With r2SCAN+rVV10, we obtain for AlTeBr [P63mc] an E_exfol of 13.5 meV/Å^2.
Calculations on PbTeO3 [P21/c] with rev-vdW-DF2 yield an E_exfol of 22.6 meV/Å^2.
Calculations on BiCdO2I [P21/m] with r2SCAN+D4 yield an E_exfol of 33.8 meV/Å^2.
Calculations on TaSeS [R3m, #160] with rev-vdW-DF2 yield an E_exfol of 24.7 meV/Å^2.
With r2SCAN+rVV10, we obtain for SnTa2Se4 [R-3m] an E_exfol of 26.3 meV/Å^2.
Calculations on TiP2S7 [C2, #5] with r2SCAN+rVV10 yield an E_exfol of 10.8 meV/Å^2.
With r2SCAN+rVV10, we obtain for NaSn2As2 [R-3m, #166] an E_exfol of 80.0 meV/Å^2.
With vdW-DF3-opt2, we obtain for Ta2Se3S3 [P21/m] an E_exfol of 24.8 meV/Å^2.
Calculations on Nb2CCl2 [R-3m, #166] with r2SCAN+rVV10 yield an E_exfol of 18.9 meV/Å^2.
With r2SCAN+D4, we obtain for AgIO3 [Pbca] (orbitals: Ag I O) an E_exfol of 42.0 meV/Å^2, a relative Ag-s weight at the valence band edge of the isolated layer of 1 %, an Ag d character at the valence band maximum of the free-standing monolayer of 45 %, a relative I-s weight at the valence band edge of the isolated layer of 3 %, a monolayer VBM I(p) fraction of 2 % and a relative O-s weight at the valence band edge of the isolated layer of 0.0 %.
With r2SCAN+rVV10, we obtain for Sn3TeSe5 [P31m, #157] an E_exfol of 16.8 meV/Å^2.
Calculations on NbS2Br2 [C2/m, #12] with r2SCAN+rVV10 yield an E_exfol of 14.4 meV/Å^2.